Task: estimate the r2SCAN+rVV10 result for the reaction C7H18NSi* + H2O → SiMe3(NEt2) + OH* at a full inhibitor layer of (diethylamino)trimethylsilane (bound by SiMe3(NEt2) → SiC7H18N* + ½ H2; 1.9 per nm²) on bare Ru(0001) slab (1.57 nm² surface unit cell).
Answer: H–C separation at the saddle point for the bond that forms 1.37 angstrom, O–H separation at the saddle point for the bond that breaks 1.23 angstrom, smallest of the 3 scissile carbon–ruthenium bond distances at the transition state 2.34 angstrom, longest carbon–ruthenium distance in the transition state among the 3 such bonds broken in the reaction 3.66 angstrom, N–Ru separation at the saddle point for the bond that breaks 2.57 angstrom and lower bound on the magnitude of the imaginary vibrational frequency at the transition state 1222 cm^-1

Task: estimate the r2SCAN+rVV10 result for the reaction O-H* + Ru(C6H6)(chd) → O-Ru(chd)(C6H6·H)* (Ru(C6H6)(chd) = (benzene)(1,3-cyclohexadiene)ruthenium) on hydroxylated m-ZrO2(-111) with 4.5 bridging OH/nm² (1.33 nm² surface unit cell).
Answer: H–C separation at the saddle point for the bond that forms 1.41 angstrom, Ru–O separation at the saddle point for the bond that forms 2.14 angstrom, O–H separation at the saddle point for the bond that breaks 1.33 angstrom and lower bound on the magnitude of the imaginary vibrational frequency at the transition state 1271 cm^-1